Simulation summary

| formula | space group | case | observed | functional | remark | result |
|---|---|---|---|---|---|---|
| hexagonal manganese monotelluride | - | (0001) biaxial strain, ε = -1% | unstrained MnTe (NiAs type, P63/mmc): ordered moment 5 μB (for Mn) | PBEsol | - | average Fermi velocity 3.123 10⁵ m/s; largest single-site spin moment (m_max) 3.996 μ_B |
| P3Sb | Pm | - | - | PBEsol | doubtful | average Fermi velocity 4.744 10⁵ m/s |
| Pt2Mo-type Ni2V | Immm | (100) biaxial strain, ε = -0.5% | - | r²SCAN | - | average Fermi velocity 3.536 10⁵ m/s; strain energy 0.812 meV atom⁻¹; average in-plane normal stress (+ tensile, − compressive) -2.042 GPa |
| NbCu | Pm-3m | - | - | RPBE | - | average Fermi velocity 3.885 10⁵ m/s |
| Zn2HfBa | P4/mmm | uniaxial [110] strain of +2% | - | LDA | doubtful | average Fermi velocity 3.939 10⁵ m/s |
| AgTaP2 | R-3m | at 10 GPa | - | PBE | - | average Fermi velocity 4.114 10⁵ m/s |
| indium monoarsenide | Pmmn | - | - | LDA | doubtful | average Fermi velocity 9.835 10⁵ m/s |
| elemental bismuth | Pm-3m | pressurized to 10 GPa | - | PBE | - | average Fermi velocity 18.19 10⁵ m/s |
| CdSnSbBi | R3m | - | - | PBE | doubtful | average Fermi velocity 7.777 10⁵ m/s |
| NbHfN2 | P4/mmm | - | - | PBE | doubtful | average Fermi velocity 8.129 10⁵ m/s |
| AlAgCo | I4mm | uniaxially strained by +1.6% along [001], zero transverse strain | - | PBE | - | average Fermi velocity 4.327 10⁵ m/s; strain energy 1.516 meV atom⁻¹; σ (uniaxial, tension positive) 2.248 GPa |
| NaCl-type cadmium(II) telluride | - | (001) biaxial strain, ε = +0.5% | - | LDA | - | average Fermi velocity 5.608 10⁵ m/s |
| Ga3Y | Pm-3m | fixed YAl3 cell | - | PBEsol | doubtful | average Fermi velocity 6.517 10⁵ m/s |
| TlAuAsCl | P3m1 | pressurized to 1 GPa | - | optB88-vdW | doubtful | average Fermi velocity 3.274 10⁵ m/s |
| hcp metallic silver | - | initially HCP | - | PBE | doubtful | average Fermi velocity 12.96 10⁵ m/s |
| InAuSe2 | P3m1 | - | - | revPBE | doubtful | average Fermi velocity 3.772 10⁵ m/s |
| AlInNSb | P3m1 | under +3% shear between [11-20] and [1-100] | - | PBEsol+D3 | doubtful | average Fermi velocity 4.163 10⁵ m/s |
| L21 AlFe2Mn | - | - | - | r²SCAN | not the ground state | average Fermi velocity 1.862 10⁵ m/s; largest single-site spin moment (m_max) 2.274 μ_B |
| FeInNAs | P3m1 | - | - | PBEsol | doubtful | average Fermi velocity 5.597 10⁵ m/s |
| HfVMnOs | F-43m | - | - | PBE+rVV10L | - | average Fermi velocity 3.791 10⁵ m/s |
| AuZr2 | I4/mmm | - | - | r²SCAN | - | average Fermi velocity 4.487 10⁵ m/s |
| InAgAu | R3m | - | - | PBEsol | doubtful | average Fermi velocity 9.823 10⁵ m/s |
| InAu | Cmmm | pressurized to 6 GPa | - | PW91 | doubtful | average Fermi velocity 13.27 10⁵ m/s |
| Sn2GeSi | R3m | uniaxial [0001] strain of -3% | - | PBEsol | doubtful | average Fermi velocity 4.501 10⁵ m/s |